At the DFT-LDA level, Hf substituting for Pu in PuH3 (P-3m1) (1 in 12) shows an electronic DOS in a window of about ±0.4 eV centered on the Fermi energy of 1.173 states/eV per atom, an electron spin polarization in an energy window around EF of 8.30 %, a total magnetic moment per cell of 4.532 Bohr magnetons and a maximum spin magnetic moment on a single atom of 3.986 Bohr magnetons.

According to DFT (r2SCAN), a neutral Sc-on-Pd antisite defect (site 3 of 4) in Ag2Pd9Sc (P4/mmm, no. 123) (24-site supercell) has an electronic DOS in a window of about ±0.4 eV centered on the Fermi energy of 0.634 states/eV per atom.

At the BEEF-vdW level, a Sn atom occupying a Tl lattice site (10-fold site) in Tl3Sr5 (Fmmm, no. 69) (1 out of 12) shows an electronic DOS in a window of about ±0.4 eV centered on the Fermi energy of 1.077 states/eV per atom.

According to r2SCAN+rVV10, CoMn2S3O3 (Cm, no. 8) (remark: doubtful) has an electronic DOS in a window of about ±0.4 eV centered on the Fermi energy of 0.393 states/eV per atom and an electron spin polarization in an energy window around EF of 68.91 %.

At the hybrid DFT (HSE06) level, an Ag atom occupying an Au lattice site (next to 3 Mg and 6 Sc) in AuScMg (P-62m, no. 189) (1 out of 9) shows an electronic DOS in a window of about ±0.4 eV centered on the Fermi energy of 0.659 states/eV per atom.

According to hybrid DFT (HSE06), the neutral Y vacancy (next to 2 Pt and 2 Se) in Pt2Y7Se2 (Imm2, no. 44) (33-site supercell) has an electronic DOS in a window of about ±0.4 eV centered on the Fermi energy of 0.597 states/eV per atom.

At the hybrid DFT (HSE06) level, Ti4Fe2As3 (Amm2) shows an electronic DOS in a window of about ±0.4 eV centered on the Fermi energy of 0.368 states/eV per atom, an electron spin polarization in an energy window around EF of -15.19 % and a maximum spin magnetic moment on a single atom of 2.823 Bohr magnetons.

At the DFT (PBEsol) level, K substituting for Sr in SrCaAg2 (P4/mmm) (1 in 8) shows an electronic DOS in a window of about ±0.4 eV centered on the Fermi energy of 0.656 states/eV per atom.

According to HSEsol, a neutral Sc-on-Al antisite in YSc2Al (P4/mmm) (32-atom cell) has an electronic DOS in a window of about ±0.4 eV centered on the Fermi energy of 0.985 states/eV per atom.

At the DFT (r2SCAN) level, Al substituting for Co in HfCoSi (Pnma) (12.5% Al) shows an electronic DOS in a window of about ±0.4 eV centered on the Fermi energy of 0.585 states/eV per atom.

According to DFT (PBEsol), GaAgScLa (F-43m, no. 216) has an electronic DOS in a window of about ±0.4 eV centered on the Fermi energy of 0.956 states/eV per atom.

At the DFT (r2SCAN) level, the neutral Se vacancy (5-fold site) in Hf3BSe3 (P21/m, no. 11) (28-site supercell) shows an electronic DOS in a window of about ±0.4 eV centered on the Fermi energy of 0.293 states/eV per atom.

At the OFR2 level, a Ge atom occupying a Si lattice site in Mo2LaSi2C (P4/mmm, no. 123) (1 out of 8) shows an electronic DOS in a window of about ±0.4 eV centered on the Fermi energy of 0.516 states/eV per atom.

According to MS1, GaTa4Te2Se2S4 (Imm2, no. 44) has an electronic DOS in a window of about ±0.4 eV centered on the Fermi energy of 0.305 states/eV per atom.

At the AM05 level, a Cr atom occupying a Hf lattice site in AlB2-type HfB2 (P6/mmm, no. 191) (25% Cr doping) shows an electronic DOS in a window of about ±0.4 eV centered on the Fermi energy of 0.324 states/eV per atom.

According to DFT (PBEsol), Ba4As (I4/m, no. 87) has an electronic DOS in a window of about ±0.4 eV centered on the Fermi energy of 1.073 states/eV per atom.

At the AM05 level, Cr (Pm-3n, no. 223) shows an electronic DOS in a window of about ±0.4 eV centered on the Fermi energy of 0.849 states/eV per atom.

According to r2SCAN+SOC, Ir3La7 (P63mc, no. 186) has an electronic DOS in a window of about ±0.4 eV centered on the Fermi energy of 1.000 states/eV per atom.

According to r2SCAN+D3(BJ), RhIr3La2Si4 (C222, no. 21) has an electronic DOS in a window of about ±0.4 eV centered on the Fermi energy of 0.382 states/eV per atom.

At the rev-vdW-DF2 level, PtNbHfS6 (P3m1, no. 156) shows an electronic DOS in a window of about ±0.4 eV centered on the Fermi energy of 0.257 states/eV per atom.

At the PBEsol+SOC level, MnSiGe (Fmm2) shows an electronic DOS in a window of about ±0.4 eV centered on the Fermi energy of 0.376 states/eV per atom, a maximum spin magnetic moment on a single atom of 1.074 Bohr magnetons and a maximum absolute local orbital moment of 0.003 Bohr magnetons.

According to DFT (r2SCAN), neutral O at an interstitial site in Rh3WMg2 (P4/mmm, no. 123) (24-site supercell) has an electronic DOS in a window of about ±0.4 eV centered on the Fermi energy of 0.570 states/eV per atom.

According to DFT (PBEsol), a Mn atom occupying a Fe lattice site in Ni2Pt3CoFe2 (Pmmm, no. 47) (1 out of 8) has an electronic DOS in a window of about ±0.4 eV centered on the Fermi energy of 0.806 states/eV per atom, an electron spin polarization in an energy window around EF of -26.96 %, a total magnetic moment per cell of 41.22 Bohr magnetons and a maximum spin magnetic moment on a single atom of 3.421 Bohr magnetons.

According to AM05, O substituting for C in Zr3AlC2 MAX phase (P63/mmc) (25% O) has an electronic DOS in a window of about ±0.4 eV centered on the Fermi energy of 0.386 states/eV per atom.